Simulation summary

Ta₅P₄ [I4/m] / r2SCAN / average Bader volume of Ta: 14.3 Å3 / average Bader volume of P: 21.5 Å3
C9H8AgN5O3S2 [P21] / r²SCAN+rVV10 / me* (2° from a*): 8.7 m_0 / electron effective mass me* at 2° from c: 27 m_0 / electron effective mass along the b axis: 37 m_0
C₁₀H₁₄O₅ [P1̄] / r²SCAN+rVV10 / energy separation ΔE to the next valence band: 0.00 eV
YCo6Zn6 [Immm] / r2SCAN / magnetic polarization J: 0.58 T / degree of spin polarisation at the Fermi energy: 27 %
HfZrAs₂ [P6₃mc] / r2SCAN / bulk modulus B: 130 GPa
HfPdPtCu [I-4m2] / r2SCAN / Im ε_inter at ħω = 0.5 eV: 1.7 / Im ε_inter at ħω = 0.75 eV: 3.8 / Im ε_inter at ħω = 1 eV: 7.6 / Im ε_inter at ħω = 1.25 eV: 13 / Im ε_inter at ħω = 1.5 eV: 26 / Im ε_inter at ħω = 2 eV: 23
V4MoFe [P4/mmm] / r2SCAN / magnetic moment per atom: 0.00 μB/atom
K₂MgNpSe₄ [P2/m] / r²SCAN+rVV10 / magnetic moment per atom: 0.00 μB/atom
Ba₂Al [I4/mmm] / r²SCAN+rVV10 / plasma energy: 2.61 eV / RMS Fermi velocity: 4.40 ×10⁵ m/s / ρ0λ product: 33.1 ×10⁻¹⁶ Ω m² / ωp,min: 1.77 eV / ωp,max: 2.95 eV / resistivity × MFP along the best axis: 25.5 ×10⁻¹⁶ Ω m²
La₆InGe₂S₁₄ [P3] / r2SCAN / Ge–S nearest-neighbor distance: 2.20 Å / In–S nearest-neighbor distance: 2.65 Å / La–S nearest-neighbor distance: 2.90 Å
K2RhN2 [P-3m1] / r2SCAN / real part of the dielectric function at 633 nm: 2.4 / imaginary part of the dielectric function at 633 nm: 1.2
Pd₆AuBi₂ [C2/m] / r2SCAN / Pd 4d PDOS at EF (states/eV/Pd atom): 0.29 / Au 5d PDOS at EF (states/eV/Au atom): 0.084 / Bi 6s PDOS at EF (states/eV/Bi atom): 0.062 / Bi 6p PDOS at EF (states/eV/Bi atom): 0.38